Calculated properties

- Cu–Mo pair (neutral atoms, isolated), lowest-energy electronic solution found, vs. two non-interacting atoms: scalar-relativistic PBE0 (remark: not checked against measurements) potential energy of interaction with the atoms 2.2 Å apart -1.059 eV
- an isolated pair of neutral Na and In atoms, lowest electronic state found, relative to the separate atoms: scalar-relativistic r²SCAN (remark: not checked against measurements) potential energy of interaction with the atoms 0.2 Å apart 9777.9 eV, potential energy of interaction with the atoms 0.25 Å apart 6010.3 eV, potential energy of interaction with the atoms 0.3 Å apart 3960.3 eV, potential energy of interaction with the atoms 0.35 Å apart 2763.0 eV, potential energy of interaction with the atoms 0.4 Å apart 1982.1 eV, potential energy of interaction with the atoms 0.45 Å apart 1432.6 eV
- Ga–Ag pair (neutral atoms, isolated), lowest-energy electronic solution found, vs. two non-interacting atoms: scalar-relativistic Hartree-Fock (remark: not checked against measurements) potential energy of interaction with the atoms 1.3 Å apart 42.14 eV, potential energy of interaction with the atoms 1.4 Å apart 26.85 eV, potential energy of interaction with the atoms 1.5 Å apart 17.22 eV, potential energy of interaction with the atoms 1.6 Å apart 11.09 eV, potential energy of interaction with the atoms 1.8 Å apart 4.559 eV, potential energy of interaction with the atoms 2 Å apart 1.710 eV
- Co–Mo pair (neutral atoms, isolated), lowest-energy electronic solution found, vs. two non-interacting atoms: scalar-relativistic MP2 (remark: not checked against measurements) potential energy of interaction with the atoms 0.3 Å apart 7399.2 eV, potential energy of interaction with the atoms 0.35 Å apart 4949.3 eV, potential energy of interaction with the atoms 0.4 Å apart 3447.8 eV, potential energy of interaction with the atoms 0.45 Å apart 2458.1 eV, potential energy of interaction with the atoms 0.5 Å apart 1796.3 eV, potential energy of interaction with the atoms 0.6 Å apart 996.3 eV
- an isolated pair of neutral Ti and Tc atoms, lowest electronic state found, relative to the separate atoms: scalar-relativistic Hartree-Fock (remark: not checked against measurements) potential energy of interaction with the atoms 0.25 Å apart 9798.4 eV, potential energy of interaction with the atoms 0.3 Å apart 6539.0 eV, potential energy of interaction with the atoms 0.35 Å apart 4379.9 eV, potential energy of interaction with the atoms 0.4 Å apart 3044.7 eV, potential energy of interaction with the atoms 0.45 Å apart 2191.3 eV, potential energy of interaction with the atoms 0.5 Å apart 1612.6 eV
- Na–Zr pair (neutral atoms, isolated), lowest-energy electronic solution found, vs. two non-interacting atoms: scalar-relativistic LDA (remark: not checked against measurements) potential energy of interaction with the atoms 0.2 Å apart 8337.6 eV, potential energy of interaction with the atoms 0.25 Å apart 5193.5 eV, potential energy of interaction with the atoms 0.3 Å apart 3384.3 eV, potential energy of interaction with the atoms 0.35 Å apart 2307.6 eV, potential energy of interaction with the atoms 0.4 Å apart 1641.3 eV, potential energy of interaction with the atoms 0.45 Å apart 1207.6 eV
- Mg–Te pair (neutral atoms, isolated), lowest-energy electronic solution found, vs. two non-interacting atoms: scalar-relativistic PBE0 (remark: not checked against measurements) potential energy of interaction with the atoms 0.2 Å apart 11001.3 eV, potential energy of interaction with the atoms 0.25 Å apart 6784.1 eV, potential energy of interaction with the atoms 0.3 Å apart 4513.1 eV, potential energy of interaction with the atoms 0.35 Å apart 3147.9 eV, potential energy of interaction with the atoms 0.45 Å apart 1610.8 eV, potential energy of interaction with the atoms 0.5 Å apart 1191.2 eV
- Cs–Re pair (neutral atoms, isolated), lowest-energy electronic solution found, vs. two non-interacting atoms: scalar-relativistic ωB97M-V (remark: not checked against measurements; lacks spin-orbit coupling, which matters here) potential energy of interaction with the atoms 1.2 Å apart 140.0 eV, potential energy of interaction with the atoms 1.3 Å apart 92.79 eV, potential energy of interaction with the atoms 1.4 Å apart 61.62 eV, potential energy of interaction with the atoms 1.5 Å apart 41.13 eV, potential energy of interaction with the atoms 1.6 Å apart 27.27 eV, potential energy of interaction with the atoms 1.8 Å apart 11.67 eV